{"compound": "HfZrGe2O8", "space_group": "Pmm2", "method": "PBE+D3(BJ)", "cell volume per atom [Å^3/atom]": 10.7}